Computed values

Crystal & Symmetry & System & Functional & Remark & Result \\
\hline
gallium vacancy near the interface of Si$_3$N$_4$ with the two polar faces of Al$_{0.25}$Ga$_{0.75}$N & - & distance into Al$_{0.25}$Ga$_{0.75}$N from interface 1 of 5.8 Å, interface 1 being the metal-polar (0001) face of Al$_{0.25}$Ga$_{0.75}$N against Si$_3$N$_4$, neighbours 4 N & DFT-HSE06 & one site in one model; the defect moves or rebonds away from this site & total spin magnetisation in charge state +1 0.00 μ_B; shortest N-N distance across the vacancy in charge state +1 1.28 angstrom \\
Ti$_2$N & #136 & I bound to the Ti vacancy, I in V_Ti (8 Ti, 2 N nearby), displaced host N, solution energy with vacancy formation, μ_I from I2(g), μ_Ti = elemental Ti & r2SCAN+rVV10 on rescaled r2SCAN geometries & not checked against measurements & solution energy E$_{sol}$ excluding zero-point energy 5.03 eV; zero-point-corrected dissolution energy (zero-point term from r²SCAN) 5.05 eV \\
elementary step SiHCl$_3$* → SiHCl$_2$* + Cl* on the Si termination of NbSi$_2$(10-12) at 16.3 nm⁻² F precoverage & - & A = 1.53 nm² & RPBE//rev-vdW-DF2 & the surface itself rearranges; the layer rearranges into a higher form than its reference, and a lower one may exist; an adsorbed state may be short-lived; the layer has a lower arrangement that the search missed; the barrier may be too high, as the path starts above the reactants' lowest state; may include a further rebuilding of the surface & reverse barrier height, E$_b$,rev, from products at infinite separation on the surface 3.20 eV \\
a-In–Ga–Zn–O with cation ratio In:Ga:Zn = 2:3:1 & - & O atom (of a hydroxyl; neighbours Ga at 1.90 Å (which has 4 O), In at 2.25 Å (6 O), Zn at 2.25 Å (5 O); H at 0.970 Å; 0.97 Å from the defect) at an O vacancy holding two H (charge +2; as one H on metal and a hydroxyl; the missing O was bonded to 1 In, 2 Ga and 1 Zn; nearest metals Ga at 1.8 Å, Ga at 2.3 Å, In at 2.4 Å, Zn at 2.8 Å and Ga at 3.4 Å) & DFT-r2SCAN & such values missed their lab check; a learned potential made the glass & ¹⁷O QCC (C_Q) -6.40 MHz; η (EFG) 0.27 \\
Si & - & Se–Ni defect pair (Se$_{Si}$–Ni$_{i}$), lowest-energy configuration for each charge state & DFT-HSE06 & - & CTL (+1/0) referenced to the valence band edge, cell volume changed hydrostatically by -1.5% 0.734 eV; CTL (+1/0) referenced to the valence band edge, cell volume changed hydrostatically by +1.5% 0.792 eV; E$_v$-referenced +1/0 charge-state transition energy at +2% biaxial strain in the (001) plane, most favourable orientation 0.607 eV; Fermi level above E$_V$ at which the stable charge state changes between +1 and 0, for the lowest-energy defect orientation at -1% strain under uniaxial stress along [110] 0.680 eV; Fermi level above E$_V$ at which the stable charge state changes between +1 and 0, for the lowest-energy defect orientation at +1% strain under uniaxial stress along [110] 0.724 eV \\
Ba,Mo-codoped polar orthorhombic ZrO$_2$ (Pca2₁) with 3.12% Ba and 3.12% Mo on the cation sites & - & fully relaxed, one Zr$_{30}$BaMoO$_{64}$ SQS, uniform switching through the tetragonal P4_2/nmc structure & r2SCAN+rVV10 & this method missed its lab check; real films switch at far lower fields & intrinsic E$_c$ from the steepest slope of the path (forward) 7.4 MV/cm; intrinsic switching field from the maximum slope of the energy path, backward 7.6 MV/cm \\
clean m-ZrO$_2$(-111) & - & Cl atom (in Cl5W; bonded to W; Cl-W 2.31 Å) of reacted WCl6 (split into Cl5W (on O and Zr) and Cl (on Zr)), at a coverage of 0.75/nm² & PBEsol ΔSCF on r2SCAN+rVV10 geometries & not checked against measurements; other products may be lower; less sure, as electrons probably drifted into a level that the hole pulls down & Cl 2p3/2 binding energy shift relative to Cl bonded to W in gas-phase WCl$_6$ -1.47 eV \\
gaseous Ir(hfac)(C2H4)2 & - & name: bis(ethylene)(hexafluoroacetylacetonato)iridium & G0W0@ωB97X-D3(BJ)//ωB97X-D3(BJ) & not checked against measurements & ionization energy of occupied level 13, counted from the highest, degenerate levels grouped 14.9 eV; ionization energy of occupied level 14, counted from the highest, degenerate levels grouped 14.9 eV; ionization energy of occupied level 15, counted from the highest, degenerate levels grouped 15.1 eV; ionization energy of occupied level 16, counted from the highest, degenerate levels grouped 15.4 eV; ionization energy of occupied level 17, counted from the highest, degenerate levels grouped 15.5 eV; ionization energy of occupied level 18, counted from the highest, degenerate levels grouped 15.7 eV \\
a-In–Ga–Zn–O with cation ratio In:Ga:Zn = 1:2:1 & - & Zn atom (bonded to 4 O at 1.95 to 2.11 Å), defect-free, melt-quenched sample 6 & DFT-r2SCAN & such values missed their lab check; a learned potential made the glass & ⁶⁷Zn quadrupole coupling C_Q (eQV_zz/h) 25.7 MHz; η (EFG) 0.38 \\
a-In–Ga–Zn–O with cation ratio In:Ga:Zn = 3:2:1 & - & O atom (bonded to 2 In, 1 Ga and 1 Zn at 1.91 to 2.37 Å), defect-free, melt-quenched sample 7 & DFT-r2SCAN & such values missed their lab check; a learned potential made the glass & ¹⁷O QCC (C_Q) -3.11 MHz; η (EFG) 0.76 \\
amorphous MgAl2O4 & - & one He atom & r2SCAN+rVV10 & not checked against measurements; a learned potential made the glass & median percolation barrier for permeation through 5 glass cells, each measured from the free gas 1.55 eV; median ZPE-corrected permeation barrier over 5 cells, from the free gas to the highest point of the easiest path through the amorphous network 1.64 eV; median percolation barrier for diffusion through 5 glass cells, each measured from its deepest site 1.29 eV; diffusion barrier including zero-point energy, from the lowest-energy site to the top of the easiest path through the glass (median over 5 cells) 1.32 eV \\
CH$_3$OH* dissociation into CH$_3$* and OH* on O-precovered Mo(110) (10.7 O/nm²) & - & A = 1.12 nm² & optB88-vdW//rev-vdW-DF2 & the same calculation in rev-vdW-DF2 missed its lab check on clean surfaces' barriers; the layer has a lower arrangement that the search missed & transition-state energy relative to the adsorbed reactant 1.31 eV; reverse barrier height, E$_b$,rev, from products at infinite separation on the surface 2.57 eV; transition-state energy referenced to the vapour-phase reactant 0.22 eV; ΔE$_{TS}$ relative to the clean surface (gas-phase reference for both) 0.07 eV \\
O$_2$* dissociation to 2 O* on Ru(10-15) + 2.4 Me-amd/nm² & - & 1.69 nm² cell, Me-amd: N,N'-dimethylacetamidinate & RPBE//rev-vdW-DF2 & any barrier to entering the layer is left out & transition-state energy referenced to the vapour-phase reactant -0.77 eV \\
SiH$_2$Cl$_2$ on the bare (001) surface of anatase TiO$_2$ & - & coverage 0.78 per nm², reacted: split into SiH2Cl (on O and Ti) and Cl (on Ti), 1 Si-Cl bond opened & HSE06-D3//r2SCAN+rVV10 & not checked against measurements; the real surface's reconstruction is left out; the surface is metastable, as it has a lower form; other products may be lower & adsorption energy of the reacted state relative to the gas-phase molecule (negative if exothermic) -2.90 eV \\
the aqueous cleavage of the Si-Si bond of SiH-Si at a corner of a ten-atom cage cut from silicon and capped with H, as on a (111) face (a cluster model of silicon) by water (helped by NH3) & - & 3 further explicit waters, etchant at 1 mol/L, direct path with no adduct & PBE0-D3(BJ)/SMD//B3LYP-D4 & this method missed its lab check & Gibbs free energy of activation ΔG‡ at 25 °C for the greatest climb from the reactants or any previously reached minimum 83.4 kJ/mol; per-bond log10 TST rate (rate in s⁻¹) for 1 M etchant at T = 25 °C -1.8 \\
gaseous BMe2(acac) & - & name: (acetylacetonato)dimethylborane & G0W0@ωB97X-D3(BJ)//ωB97X-D3(BJ) & - & ionization energy of occupied level 13, counted from the highest, degenerate levels grouped 15.5 eV; ionization energy of occupied level 14, counted from the highest, degenerate levels grouped 16.0 eV; ionization energy of occupied level 15, counted from the highest, degenerate levels grouped 17.1 eV; ionization energy of occupied level 16, counted from the highest, degenerate levels grouped 17.6 eV; ionization energy of occupied level 17, counted from the highest, degenerate levels grouped 19.3 eV; ionization energy of occupied level 18, counted from the highest, degenerate levels grouped 20.0 eV \\
wurtzite AlN & P63mc & Zr on Al's site next to interstitial H, charge 0, Cs symmetry, local vibrational mode: the 3rd highest of 3 & DFT-r2SCAN & - & mode kinetic energy fraction on the defect H 0.94; fraction of the mode's kinetic energy on one N atom 2.25 Å from the defect H atom 0.02; angle between the c axis and the displacement of the defect H atom 14 ° \\
4H-SiC(11-20)/SiO$_2$ interface structure & - & C atom (bonded to 1 C at 1.56 Å and 3 Si at 1.92 to 1.95 Å; 1.7 Å from the defect's centre; 2.4 Å into the 4H-SiC from the interface) at a Si vacancy (charge +1; spin moment 1 μB; 3.8 Å into the 4H-SiC from the interface) in a stack & DFT-HSE06 & one small model of the interface; atoms move off their sites & ground-state C partial charge from intrinsic atomic orbitals -0.78 e \\
clean (10-10) surface of β-Si$_3$N$_4$ & - & Ru atom (bonded to 10 C, and to Si of the surface) of intact adsorbed RuCp2, at a coverage of 0.76/nm² & r2SCAN+rVV10 & - & d$_{min}$(Ru–C) 2.17 angstrom; largest bond length d(Ru–C) 2.27 angstrom; d(Ru–Si_surf) 2.62 angstrom; height h above the top non-H atom of the adsorbate-free slab 3.1 angstrom \\
a-InZnO (In:Zn = 1:3) & - & Zn atom (bonded to 4 O at 1.97 to 2.00 Å), defect-free, melt-quenched sample 6 & HSE06 on r2SCAN geometries & such values missed their lab check; a learned potential made the glass & ⁶⁷Zn quadrupole coupling C_Q (eQV_zz/h) 14.8 MHz \\
rhombohedral LaAlO$_3$ & - & Y incorporated on the Al sublattice (YAl) & DFT-HSE06 & - & highest stable defect charge state 1 e; lowest stable charge state q 0.00 e \\
ligand redistribution InH$_2$Cl(g) + BH$_3$(g) → InH$_3$(g) + BH$_2$Cl(g) & - & - & collision-limit rate theory on ωB97M-V//ωB97X-D3(BJ) & not checked against measurements; no saddle was found, and the real rate may be far lower & common logarithm of an upper bound on the second-order rate coefficient in cm³ molecule⁻¹ s⁻¹ at 100 °C in the infinite-pressure limit -12.9; common logarithm of an upper bound on the second-order rate coefficient in cm³ molecule⁻¹ s⁻¹ at 200 °C in the infinite-pressure limit -12.1; common logarithm of an upper bound on the second-order rate coefficient in cm³ molecule⁻¹ s⁻¹ at 300 °C in the infinite-pressure limit -11.6; common logarithm of an upper bound on the second-order rate coefficient in cm³ molecule⁻¹ s⁻¹ at 400 °C in the infinite-pressure limit -11.2 \\
bixbyite In$_2$O$_3$ & - & Ga–vacancy defect pair (GaIn–VIn), lowest-energy configuration for each charge state & DFT-HSE06 & a charge isn't stable at this strain; not checked against measurements & change in charged-state formation energy at E$_F$ = VBM, q = -1, hydrostatic ΔV/V = +1.5% 112 meV \\
bare tetragonal W2N(001), of the β-Mo2N type & - & etch step *NH + HF(g) → F (on 1 W) + *NH-H (HF splitting its H-F bond; once the site has reacted with 1 HF), 1.46 nm² cell & RPBE//r2SCAN+rVV10 & not checked against measurements; its electronic state is in doubt; the surface is metastable, as it has a lower form & adsorption energy E$_{ads}$ prior to reaction, with negative values for exothermic adsorption -0.33 eV; energy of the product relative to the separated reactants -1.65 eV \\